r2SCAN meta-GGA run on Y3IrSi2 [Pnma] finished: net spin moment (with spin-orbit coupling) = 0.57 μB per formula unit
r2SCAN meta-GGA run on La₇Pt₂Au₂ [Imm2] finished: net spin moment (with spin-orbit coupling) = 0.94 μB per formula unit
r2SCAN+rVV10 run on K₂AgU₃Se₈ [Cm] finished: net spin moment (with spin-orbit coupling) = 4.70 μB per formula unit
r2SCAN meta-GGA run on Zr3Ru4Sb [R-3m] finished: net spin moment (with spin-orbit coupling) = 0.82 μB per formula unit